[r²SCAN+rVV10//rev-vdW-DF2] SiBr adsorbed on W(110) (remark: the same calculation in rev-vdW-DF2 missed its lab check): formation energy (against SiH4(g), HBr(g) and H2(g)) = -2.88 eV
[DFT-r2SCAN] oxygen interstitial defect in amorphous In-Ga-Zn oxide of metal composition In:Ga:Zn = 5:1:3, at a site where it rests at charge 0 as a peroxide ion, with O bonded to Ga at 2.03 Å, Zn at 2.14 Å, In at 2.37 Å, and O bonded to Zn at 2.13 Å, Zn at 2.21 Å, In at 2.31 Å, Fermi level at the conduction band minimum, against ½O2 (remark: a learned potential made the glass; not checked against measurements, and a related check on crystals missed; a single hole may be bound too weakly; one site in one model): formation energy (charge -1) = 0.07 eV
[HISS] N on O's site in amorphous Ga-Zn oxide (Ga:Zn = 1:5), at an O site originally bonded to Zn at 1.82 Å, Zn at 2.05 Å, Zn at 2.12 Å, Zn at 2.18 Å, Fermi level at the conduction band minimum, against ½N2 and ½O2 (remark: a learned potential made the glass; not checked against measurements, and a related check on crystals missed; one site in one model): formation energy (charge +1) = 6.73 eV, formation energy (charge -1) = 3.36 eV
[RPBE//rev-vdW-DF2] CH₂CH₂OH/Mo(110) (remark: the same calculation in rev-vdW-DF2 missed its lab check): formation energy (against CH4(g), H2O(g) and H2(g)) = 2.19 eV
[r²SCAN+rVV10//rev-vdW-DF2] CHCHCO/Ru(0001) (remark: the same calculation in rev-vdW-DF2 missed its lab check): formation energy (against CH4(g), H2O(g) and H2(g)) = 2.94 eV
[DFT-r2SCAN] substitutional chlorine impurity (Cl_O) in an amorphous oxide of In and Ga in the atomic ratio 2:1, oxygen position formerly bound to gallium (1.90 Å) and indium (2.14, 2.20, 2.43 Å), electron chemical potential at the CBM, atomic references ½Cl₂ and ½O₂ (remark: a learned potential made the glass; not checked against measurements; one site in one model): formation energy (charge +1) = 2.14 eV
[optB88-vdW//rev-vdW-DF2] Al(CH₃)Cl/Rh(211) (remark: the same calculation in rev-vdW-DF2 missed its lab check; some starts fell apart, so it may be short-lived): formation energy (against Al(s), CH4(g), HCl(g) and H2(g)) = -3.18 eV
[RPBE//rev-vdW-DF2] AlH₃Cl* on Al/Rh-terminated RhAl(110) (remark: the same calculation in rev-vdW-DF2 missed its lab check): formation energy (against Al(s), HCl(g) and H2(g)) = -2.58 eV
[DFT-HSE06] interstitial O in amorphous InGaZnO4 of low density (4.75 g/cm³), at a site where it rests at charge 0 as a peroxide ion, with O bonded to Ga at 1.90 Å, In at 2.28 Å, and O bonded to Zn at 2.15 Å, In at 2.25 Å, In at 2.26 Å, Fermi level at the conduction band minimum, against ½O2 (remark: a learned potential made the glass; not checked against measurements, and a related check on crystals missed; one site in one model; includes a lasting rearrangement of the glass): formation energy (charge -2) = -1.36 eV
[HISS] interstitial Cl in non-crystalline Ga-Zn oxide of metal ratio Ga:Zn = 1:2, at a site where it rests at charge -1 as a chloride ion, with Cl bonded to Zn at 2.23 Å, Zn at 2.55 Å, Zn at 2.76 Å, Zn at 2.85 Å, Fermi level at the conduction band minimum, against ½Cl2 (remark: a learned potential made the glass; not checked against measurements; one site in one model): formation energy (charge -1) = -0.88 eV
[optB88-vdW//rev-vdW-DF2] NiI* on Al/Ni-terminated NiAl(110) (remark: the same calculation in rev-vdW-DF2 missed its lab check): formation energy (against Ni(s), HI(g) and H2(g)) = -0.91 eV
[r²SCAN+rVV10//rev-vdW-DF2] CH₃C(CH₃)CH₃ adsorbate on the mixed molybdenum/nitrogen termination of beta-Mo₂N(001) (remark: the same calculation in rev-vdW-DF2 missed its lab check): formation energy (against CH4(g) and H2(g)) = 1.87 eV
[HISS] vacant O site near the junction of Al₂O₃ with the (001) surface of Si, 5.4 Å into the amorphous Al2O3 from interface 1, the upper (001) face of Si against Al2O3, at a site bonded to 4 Al, Fermi level at the VBM of Si, against O2 molecules (remark: one site in one model; not checked against measurements): formation energy (charge +1) = 5.84 eV, formation energy (charge 0) = 7.09 eV
[r²SCAN+rVV10//rev-vdW-DF2] Al(N(CH₃)₂)(CH₃) on the Al-terminated Al₃Ta(110) surface (remark: the same calculation in rev-vdW-DF2 missed its lab check): formation energy (against Al(s), CH4(g), NH3(g) and H2(g)) = 0.90 eV
[DFT-HSE06] N on O's site in amorphous In-Zn oxide (In:Zn = 5:1), at an O site originally bonded to In at 2.09 Å, In at 2.10 Å, In at 2.16 Å, Fermi level at the conduction band minimum, against ½N2 and ½O2 (remark: a learned potential made the glass; not checked against measurements, and a related check on crystals missed; one site in one model; may include the glass's own relaxation): formation energy (charge +1) = 4.66 eV, formation energy (charge -1) = 4.33 eV
[r²SCAN+rVV10//rev-vdW-DF2] SiHF on a C54 TiSi₂(131) surface terminated by both Si and Ti atoms (indexed with a < b < c) (remark: the same calculation in rev-vdW-DF2 missed its lab check; some starts fell apart, so it may be short-lived): formation energy (against HF(g), SiH4(g) and H2(g)) = -2.53 eV
[optB88-vdW//rev-vdW-DF2] Ni(PF₃) adsorbed on Ni-terminated δ-Ni₂Si(100) (axes b < a < c) (remark: the same calculation in rev-vdW-DF2 missed its lab check): formation energy (against Ni(s), HF(g), PH3(g) and H2(g)) = -3.15 eV
[DFT-HSE06] O-site F dopant in a-Ga₂O₃, O site, d(Ga–O) = 1.81, 1.89, 1.90 Å in the defect-free cell, EF = E_CBM, chemical potentials from ½F₂ and ½O₂ (remark: a learned potential made the glass; not checked against measurements; one site in one model; the ion has left its site, so it's more like an interstitial near a neutral vacancy): formation energy (charge -1) = -0.03 eV
[RPBE//rev-vdW-DF2] Ir(cyclo[CCHCHCHCH])(CO)2 adsorbed on Si-terminated IrSi(011) (axes b < a < c) (remark: the same calculation in rev-vdW-DF2 missed its lab check): formation energy (against Ir(s), CH4(g), H2O(g) and H2(g)) = 10.09 eV
[DFT-HSE06] interstitial F in non-crystalline In-Ga oxide of metal ratio In:Ga = 3:1, site where it relaxes to a fluoride ion in the -1 charge state, d(F–Ga) = 2.02 Å, d(F–In) = 2.40, 2.43 Å, EF = EC, μ_F = ½E(F₂) (remark: a learned potential made the glass; not checked against measurements; one site in one model): formation energy (charge -1) = -2.44 eV
[rev-vdW-DF2] CH₃NH* on the Si-terminated RhSi(011) surface (MnP structure type, axes b < a < c) (remark: this method missed its lab check): formation energy (against CH4(g), NH3(g) and H2(g)) = -0.03 eV
[optB88-vdW//rev-vdW-DF2] SiC adsorbed on Al-terminated γ-TiAl(110) (remark: the same calculation in rev-vdW-DF2 missed its lab check): formation energy (against CH4(g), SiH4(g) and H2(g)) = 0.54 eV
[DFT-r2SCAN] oxygen vacancy near the a-SiO₂/a-InGaZnO₄ interface (model 2), distance to interface 2 = 0.5 Å, in a-InGaZnO₄, neighbors 2 × In, 1 × Si, EF − E_VBM(a-InGaZnO₄) = 0, μ from the O₂ molecule (remark: one site in one model; not checked against measurements): formation energy (charge +1) = 3.99 eV, formation energy (charge 0) = 5.10 eV
[RPBE//rev-vdW-DF2] Ru(CH₃NC(CH₃)NCH₂) adspecies on the Al-terminated (100) surface of RuAl (remark: the same calculation in rev-vdW-DF2 missed its lab check): formation energy (against Ru(s), CH4(g), NH3(g) and H2(g)) = 5.61 eV